First-principles data

Q: What does r2SCAN give for 4H hexagonal silver?
A: The DOS within ~0.4 eV of E_F is 0.267 states/eV per atom.